Compound	Space group	System	Functional	Remark	Result	experimental value
AlZr₂NbO₈	I-4, No. 82	uniaxially strained by -1% along [001]	r²SCAN	-	unit-cell parameter a 4.959 Å; lattice constant c 10.34 Å; ρ_calc 5.619 g/cm³; ⟨d_NN⟩ 1.893 Å; min. Zr–1NN distance 2.107 Å; longest Zr–X distance (X = first-shell neighbor) 2.310 Å	-
CoNiSi₄	P4/mmm, No. 123	-	GGA-PBEsol	-	unit-cell parameter a 3.768 Å; lattice constant c 5.341 Å; ρ_calc 5.036 g/cm³; ⟨d_NN⟩ 2.301 Å	-
AlPb₂TaO₆	Pmm2, No. 25	-	GGA-PBE	-	unit-cell parameter a 3.986 Å; lattice parameter b 7.907 Å; lattice constant c 3.989 Å; ρ_calc 9.489 g/cm³; ⟨d_NN⟩ 2.092 Å	-
W₂Co₃Si	P6₃/mmc, No. 194	-	GGA-PBE	-	unit-cell parameter a 4.762 Å; lattice constant c 7.396 Å	-
PbSc2ZrO6	R32	at 12 GPa	GGA-PBEsol	-	unit-cell parameter a 5.561 Å; lattice constant c 13.19 Å; ρ_calc 6.833 g/cm³; ⟨d_NN⟩ 2.028 Å; min. Sc–1NN distance 1.997 Å; longest Sc–X distance (X = first-shell neighbor) 2.096 Å	-
Sb2S3	R-3m	-	PBE+D3(BJ)	-	unit-cell parameter a 3.878 Å; lattice constant c 27.18 Å; ρ_calc 4.780 g/cm³; ⟨d_NN⟩ 2.705 Å; min. Sb–1NN distance 2.664 Å; longest Sb–X distance (X = first-shell neighbor) 2.868 Å	Sb2S3 (orthorhombic, Pnma): density 4.6 g/cm³
Ge₂InGaTe₅	P3m1, No. 156	-	rev-vdW-DF2	-	unit-cell parameter a 4.189 Å; lattice constant c 16.77 Å; ρ_calc 6.303 g/cm³; ⟨d_NN⟩ 2.879 Å	-
ordered CdSe₀.₅Te₀.₅	P4/mmm, No. 123	external pressure of 1.5 GPa	r²SCAN	-	unit-cell parameter a 4.141 Å; lattice constant c 5.866 Å; ρ_calc 7.123 g/cm³; ⟨d_NN⟩ 2.928 Å; mean distance between the cadmium site and the 6 closest atoms 2.930 Å	-
TiW2NbC4	Pmm2	at 5 GPa	r²SCAN	-	unit-cell parameter a 2.955 Å; lattice parameter b 5.610 Å; lattice constant c 5.148 Å; ρ_calc 10.83 g/cm³; ⟨d_NN⟩ 2.179 Å; min. Nb–1NN distance 2.235 Å	-
CsRbHfF₆	P3m1, No. 156	uniaxially strained by +2% along [11-20]	GGA-PBE	-	unit-cell parameter a 6.384 Å; lattice constant c 5.048 Å; ρ_calc 4.699 g/cm³; ⟨d_NN⟩ 2.248 Å; min. F–1NN distance 2.016 Å; longest F–X distance (X = first-shell neighbor) 2.024 Å	-
SbTaCl8	Cmmm	at 1.5 GPa	PBE+D3(BJ)	-	unit-cell parameter a 7.147 Å; lattice parameter b 9.434 Å; lattice constant c 7.432 Å; ρ_calc 3.886 g/cm³; ⟨d_NN⟩ 2.383 Å; min. Ta–1NN distance 2.301 Å	-
BaFe₂HfO₆	R3, No. 146	(0001) biaxial strain, ε = -1.2%	GGA-PBEsol	-	unit-cell parameter a 5.351 Å; lattice constant c 14.40 Å; ρ_calc 7.301 g/cm³; ⟨d_NN⟩ 2.016 Å; min. Ba–1NN distance 2.579 Å; longest Ba–X distance (X = first-shell neighbor) 2.831 Å	-
Pb₅C₃Ge₂	R3m, No. 160	-	GGA-PBE	-	unit-cell parameter a 3.774 Å; lattice constant c 58.42 Å; ρ_calc 8.414 g/cm³; ⟨d_NN⟩ 2.488 Å; min. Pb–1NN distance 2.311 Å; longest Pb–X distance (X = first-shell neighbor) 2.953 Å	-
ordered Ga₀.₅Al₀.₅As₀.₂₅Sb₀.₇₅	R3m, No. 160	uniaxially strained by -1.5% along [0001]	r²SCAN	-	unit-cell parameter a 4.279 Å; lattice constant c 41.24 Å; ρ_calc 4.828 g/cm³; ⟨d_NN⟩ 2.576 Å; min. Al–1NN distance 2.562 Å; longest Al–X distance (X = first-shell neighbor) 2.652 Å	-
In₂CoNiBi₂	R3m, No. 160	uniaxially strained by +1.5% along [0001]	GGA-PBEsol	-	unit-cell parameter a 4.404 Å; lattice constant c 22.56 Å; ρ_calc 10.06 g/cm³; ⟨d_NN⟩ 2.671 Å; min. Ni–1NN distance 2.669 Å; longest Ni–X distance (X = first-shell neighbor) 2.997 Å	-
TaWMoN₃	P3m1, No. 156	(0001) biaxial strain, ε = +1%	GGA-PBE	-	unit-cell parameter a 2.936 Å; lattice constant c 8.574 Å; ρ_calc 13.04 g/cm³; ⟨d_NN⟩ 2.202 Å; min. Mo–1NN distance 2.229 Å; longest Mo–X distance (X = first-shell neighbor) 2.234 Å	-
ordered PtGe₀.₅Si₀.₅	P4/mmm, No. 123	external pressure of 8 GPa	GGA-PBE	-	unit-cell parameter a 2.990 Å; ρ_calc 13.61 g/cm³; ⟨d_NN⟩ 2.629 Å; min. Pt–1NN distance 2.554 Å; longest Pt–X distance (X = first-shell neighbor) 2.990 Å; ΔV/V -5.510 %	-
Ga2Al2N3P	P3m1	-	GGA-PBE	-	unit-cell parameter a 3.319 Å; lattice constant c 11.05 Å; ρ_calc 4.198 g/cm³; ⟨d_NN⟩ 1.999 Å	-
Pb2BiTaO6	P4/mmm	-	GGA-PBEsol	-	unit-cell parameter a 4.210 Å; lattice constant c 8.461 Å; ρ_calc 9.967 g/cm³; ⟨d_NN⟩ 2.222 Å	-
copper(I) tetrafluoroborate	Cmcm, No. 63	-	GGA-PBE	doubtful	unit-cell parameter a 7.374 Å; lattice parameter b 7.586 Å; mean distance between the copper site and the 8 closest atoms 2.706 Å	-
Ge₂Sc₂Te₅	P-3m1, No. 164	-	rVV10	-	unit-cell parameter a 4.234 Å; lattice constant c 17.25 Å; ρ_calc 5.413 g/cm³; ⟨d_NN⟩ 2.957 Å	-
TaNb₂CN₂	P-6m2, No. 187	-	GGA-PBEsol	-	unit-cell parameter a 2.962 Å; lattice constant c 8.560 Å; ρ_calc 10.39 g/cm³; ⟨d_NN⟩ 2.211 Å	-
Zr₄Cu₄HgGe	Cmmm, No. 65	(010) biaxial strain, ε = +0.5%	GGA-PBEsol	-	unit-cell parameter a 4.165 Å; lattice parameter b 13.05 Å; lattice constant c 6.184 Å; ρ_calc 8.818 g/cm³; ⟨d_NN⟩ 2.609 Å; min. Zr–1NN distance 2.760 Å	-
NbWAs2P2	Cm	+1.5% uniaxial strain along [001]	r²SCAN	-	unit-cell parameter a 8.924 Å; lattice parameter b 3.302 Å; lattice constant c 7.733 Å; ρ_calc 8.097 g/cm³; ⟨d_NN⟩ 2.525 Å; min. Nb–1NN distance 2.607 Å	-